According to PBE, a (11-20)-oriented surface of Cu2InAlSe4 [P-3m1] (7.9 Å thick layer) has an electron affinity of 4.05 eV.

At the LDA level, a sheet of 3R-MoSSe [R3m] (4 layers) (remark: doubtful) shows an electron affinity of 5.98 eV.